LAK on r2SCAN geometries gives an O atom (bonded to 1 In, 1 Ga and 1 Zn; 3.94 Å from the defect) at interstitial H (charge -1; as a hydroxyl; nearest metals Ga at 2.3 Å, Zn at 2.6 Å, In at 2.8 Å, In at 2.8 Å and Zn at 2.9 Å) in low-density amorphous InGaZnO4 (5.53 g/cm³) (remark: such values missed their lab check; a learned potential made the glass; it may ionize in a larger cell; metals trap two of the electrons, and in HSE06 such forms are almost never as stable as charge +1; includes a lasting rearrangement of the glass) a quadrupole coupling C_Q of ¹⁷O of 3.54 MHz.